| compound | symmetry | case | functional | result |
|---|---|---|---|---|
| MAX-phase CGaNb2 | - | +1.5% (0001) biaxial strain, out-of-plane dimension fixed | r²SCAN | nearest-neighbor distance averaged over all atoms 2.363 Å; distance from carbon to the closest atom in its first coordination shell 2.201 Å; first-shell C bond distance (max.) 2.201 Å |
| Y2Se3 (yttrium selenide) | R-3c | using the La2Se3 cell parameters | r²SCAN | nearest-neighbor distance averaged over all atoms 2.983 Å; average of the 6 shortest interatomic distances from the Y site 3.009 Å |
| La2ZnSi (lanthanum zinc silicide) | Amm2 | using the La2AlSi cell parameters | r²SCAN | nearest-neighbor distance averaged over all atoms 2.884 Å; average of the 2 shortest interatomic distances from the Zn site 2.551 Å |
| intermetallic ZrCd2 | Fddd | using the ZrSn2 cell parameters | r²SCAN | nearest-neighbor distance averaged over all atoms 2.969 Å; average of the 10 shortest interatomic distances from the Cd site 3.139 Å |